At the SevenNet-l3i5 (machine-learned potential) level, barium hexafluorostannate (R3̄m) shows an energy of formation of -3.13 eV/atom.
At the PBEsol level, Cu₃InSb (P6̄m2) shows an energy of formation of 0.13 eV/atom.
At the r2SCAN level, GaAl₂N₂P (I4̄m2) shows a density of 3.719 g/cm³, a mean distance to the nearest neighbour of 2.019 Å, a lattice constant a of 3.387 Å, a lattice constant c of 14.22 Å and a mean distance from the P site to its 4 nearest neighbours of 2.268 Å.
At the HSE06 level, Y₃Se₂SF₃ (R32) shows a calculated band gap of 2.47 eV.